First-principles data

According to LDA, the (100) ordered In0.6Ga0.4As surface in Imm2, no. 44 (d_slab = 8.4 Å) (remark: doubtful: it includes the strain energy of another functional's geometry) has a specific surface energy of 0.7 J m-2.

At the LDA level, the (11-20) ordered Cd0.5Hg0.5S0.5Se0.5 surface in R3m, no. 160 (d_slab = 6.4 Å) shows a specific surface energy of 0.5 J m-2.

According to PBE, the (100) YNi2B2C surface in I4/mmm, no. 139 (d_slab = 3.5 Å) has a specific surface energy of 2.1 J m-2.

At the PBE level, the (001) Hg2As3I surface in C2/c, no. 15 (d_slab = 4.2 Å) shows a specific surface energy of 0.2 J m-2.